Heusler AgAuZn2 by r²SCAN → net magnetization 0.0 Bohr magnetons per atom
Pd3P2S8 (space group P-3m1) by GGA-PBE → net magnetization 0.0 Bohr magnetons per atom
RhCuAl (space group P4mm) by r²SCAN → net magnetization 0.0 Bohr magnetons per atom
FeV2S4 (space group C2/m) by GGA-PBEsol → net magnetization 0.0 Bohr magnetons per atom
VRhPt (space group Cmmm) by r²SCAN → net magnetization 0.0 Bohr magnetons per atom
LiBeAs (space group P4/nmm) by HSEsol → net magnetization 0.0 Bohr magnetons per atom
LaGdSb4 (space group Cmc21) by r²SCAN → net magnetization 0.0 Bohr magnetons per atom
CuF3 (space group R-3c) by HSE → net magnetization 0.0 Bohr magnetons per atom
stannite CuZn2GaSe4 (space group I-42m) by r²SCAN → net magnetization 0.0 Bohr magnetons per atom
RbFeCl3 (space group C2/c) by r²SCAN+U+rVV10 → net magnetization 0.0 Bohr magnetons per atom
RbTaSe3 (space group P63mc) by r²SCAN+rVV10 → net magnetization 0.0 Bohr magnetons per atom
rutile-type CoO2 by r²SCAN → net magnetization 0.3 Bohr magnetons per atom
TiCuSn (space group P63mc) by GGA-PBE → net magnetization 0.0 Bohr magnetons per atom
RaPb4WO8 (space group P2/c) by r²SCAN → net magnetization 0.0 Bohr magnetons per atom
Cs2NaBF6 (space group Fm-3m) by r²SCAN → net magnetization 0.0 Bohr magnetons per atom
VRh3Ge2 (space group Pmc21) by r²SCAN → net magnetization 0.4 Bohr magnetons per atom
PbLa2CuO6 (space group P21/c) by r²SCAN → net magnetization 0.1 Bohr magnetons per atom
Cs2LiLaBi2 (space group Ibam) by r²SCAN → net magnetization 0.0 Bohr magnetons per atom
Ti3Rh3As2Te (space group Imm2) by r²SCAN → net magnetization 0.1 Bohr magnetons per atom
Hf8Fe11Co4Zn (space group C2/m) by r²SCAN → net magnetization 1.0 Bohr magnetons per atom
HoAu4 (space group I4/m) by GGA-PBE (remark: 4f moments left out) → net magnetization 0.0 Bohr magnetons per atom
LaMnSi3 (space group I4mm) by r²SCAN → net magnetization 0.0 Bohr magnetons per atom
KLiZnSe2 (space group I-4m2) by r²SCAN+rVV10 → net magnetization 0.0 Bohr magnetons per atom
LaPtIn (space group Pnma) by GGA-PBE → net magnetization 0.0 Bohr magnetons per atom
La2TiSeS4 (space group Pmc21) by r²SCAN+rVV10 → net magnetization 0.0 Bohr magnetons per atom
BeNH (space group P4/nmm) by HSE → net magnetization 0.0 Bohr magnetons per atom
Pb5S2Br6 (space group C2/m) by HSE06+D3 → net magnetization 0.0 Bohr magnetons per atom
LiLa2NiO6 (space group R-3) by r²SCAN+U → net magnetization 0.1 Bohr magnetons per atom
T2-MgAl2C2 (space group P-3m1) by r²SCAN+rVV10 → net magnetization 0.0 Bohr magnetons per atom
ScPt4Al (space group I4/mmm) by r²SCAN → net magnetization 0.0 Bohr magnetons per atom
Rb3GdCu2S4 (space group R-3m) by r²SCAN → net magnetization 0.0 Bohr magnetons per atom
NaLiMgO2 (space group P3m1) by r²SCAN → net magnetization 0.0 Bohr magnetons per atom